DFT results

HgCdS₂ [P3m1] ([0001] axis strained uniaxially by -1%) was studied in Stillinger-Weber (force field), where its volume per atom equals 25 A^3/atom.
SnHfSr₂O₆ [P4/mmm] (under 5 GPa pressure) was studied in DFT (PBEsol) (remark: doubtful), where its hole conductivity effective mass (directional harmonic mean) equals 1.234 m0.
bridgmanite (magnesium metasilicate) [Pnma] ([100] axis strained uniaxially by -0.75%) was studied in rigid-ion Morse (force field), where its strain energy per atom equals 0.555 meV per atom and its longitudinal stress in uniaxial tension (+) or compression (−) equals -2.765 GPa.
RbKAu6S4 [Cm] was studied in HSE06@PBE, where its calculated lowest direct bandgap equals 2.320 eV.
B2 MgAg [Pm-3m] (+0.75% biaxial strain in the (111) plane) was studied in vdW-DF-C09, where its near-Fermi-level density of states (DOS, window half-width ≈ 0.2 eV) equals 0.286 states/eV per atom, its mean magnitude of the group velocity on the Fermi surface equals 13.00 10⁵ m/s, its strain energy per atom equals 1.148 meV per atom and its mean in-plane stress (negative in compression) equals 1.366 GPa.
WZrK₂Se₆ [P4/mmm] was studied in PET-MAD-S 1.6 (machine-learned potential), where its polycrystalline shear modulus in the Voigt-Reuss-Hill approximation equals 30.42 GPa, its aggregate Young's modulus Y (VRH) equals 78.33 GPa, its C11 equals 127.7 GPa, its C12 equals 27.47 GPa, its C13 equals 27.52 GPa and its C33 equals 132.3 GPa.
ZnY₂O₄ [R3m] (under biaxial strain of -1.5% in the (112̄0) plane) was studied in DFT (PBE), where its calculated bandgap equals 2.3 eV.
Cd5Se2Te3 [R3m] was studied in HSE06 hybrid DFT, where its calculated lowest direct bandgap equals 1.030 eV.
Sn₂Cs₂Br₃I₃ [Cmmm] ([100] axis strained uniaxially by -0.5%) was studied in DFT (PBEsol), where its volume per atom equals 42 A^3/atom.
MnTiO₄ [Cmmm] was studied in revPBE, where its highest spin magnetic moment among all atomic sites equals 2.715 μ_B.
Within DFT-LDA, Au₂Sc [I4/mmm] is found to have a near-Fermi-level density of states (DOS, window half-width ≈ 0.2 eV) of 0.375 states/eV per atom and a mean magnitude of the group velocity on the Fermi surface of 5.638 10⁵ m/s.
PtSn₂Se₆ [P3̄m1] ([112̄0] axis strained uniaxially by +1.2%) was studied in PBE+D3(BJ), where its volume per atom equals 23 A^3/atom.